Crystal & Symmetry & System & Functional & Remark & Result \\
\hline
otherwise H-passivated 4H-SiC(11-20) & - & reaction PH2* → PH* + H* (decomposition of an adsorbed fragment; the group's H moves to a surface C atom that is bonded to its site) at two bonded surface atoms (Si-PH2 and bare C), 1.07 nm² surface cell & transition-state theory on rev-vdW-DF2//r2SCAN+rVV10 & r2SCAN+rVV10 missed its lab check on barriers & log10(k/s⁻¹) at 1100 °C 9.8; log10(k/s⁻¹) at 1350 °C 10.3; log10(k/s⁻¹) at 1600 °C 10.7 \\
the reaction SiBr2I* → SiBr2* + I* on Si-terminated TaSi2(10-12) & - & - & harmonic transition-state theory on rev-vdW-DF2 & this method missed its lab check on barriers & log10 of the forward rate constant in s⁻¹ at 200 °C 11.7; log10 of the forward rate constant in s⁻¹ at 300 °C 11.8; log10 of the forward rate constant in s⁻¹ at 400 °C 11.9 \\
free-standing (0001) film of 8 cation layers cut from layered hexagonal (P63/mmc) GaN & - & Miller indices referred to a 3.3 × 3.3 × 4.7 Å cell, clean surface & r2SCAN+rVV10 & not checked against measurements & mean d(M–N_4c) at the surface 2.01 Å; average Bader charge of 4-fold coordinated surface N -1.61 e \\
bare TiN(100) slab & - & reaction Mo(PhEt)2 → C16H19Mo* + H* (by C-H scission, on the surface's metal atoms; Mo(PhEt)2 = bis(ethylbenzene)molybdenum) at a full inhibitor layer of bis(dimethylamino)dimethylsilane (bound by SiMe2(NMe2)2 → SiC4H12N* + C2H6N*; 1.1 per nm²), A = 1.78 nm², P = 10 Pa & transition-state theory on r2SCAN+rVV10 & not checked against measurements; with estimated vibrations & activation energy of the reaction from the adsorbed state, from the local Arrhenius slope at 250 °C 1.71 eV; base-10 logarithm of the Arrhenius A factor for reaction from the adsorbed precursor state in s⁻¹ at 250 °C 12.8; log10 of the surface reaction rate constant relative to the adsorbed state, k in s⁻¹, T = 250 °C -3.6; lg(k_rev/s⁻¹), T = 250 °C 11.7 \\
Sc-substituted anatase TiO₂ with 2 Sc on the Ti sublattice and 1 vacancy on the O sublattice per 16 f.u. & - & zero-stress geometry in Pm, lowest-energy atomic arrangement found, directions of the perfect anatase cell, taking a ≤ b & PBEsol & not checked against measurements & lattice parameter along the a axis 3.780 Å; unit-cell edge length b 3.793 Å; c 9.725 Å; volume per f.u. 34.86 Å^3; max(abs(α − 90°), abs(β − 90°), abs(γ − 90°)) 0.2 degrees \\
homogeneous gas reaction WF₆ + SiCl₃ → WF₅ + SiCl₃F (abstraction route) & - & - & ωB97X-D3(BJ) & - & activation entropy at 298 K and 1 bar relative to the separated reactants on the doublet surface -145.5 J/(mol K); ZPE correction to the doublet barrier height measured from the isolated reactants -0.7 kJ mol⁻¹ \\
N(CH₃)₃* → CH₃N(CH₂)CH₃* + H* on Co(0001) & - & - & r2SCAN+rVV10//rev-vdW-DF2 & the same calculation in rev-vdW-DF2 missed its lab check & activation energy (Ea) relative to the adsorbed reactant state 0.97 eV; TS energy vs. gas-phase reactant -0.24 eV \\
monoclinic hafnia & #14 & hafnium-site cobalt, spin state with total moment 4 μB for defect charge -1 and 3 μB for defect charge -2 & r²SCAN & the host also self-traps holes; from an extrapolated curve; such barriers missed their lab check, and real ones can be far lower & classical activation energy for hole capture at charge -2, from the CC diagram 0.33 eV \\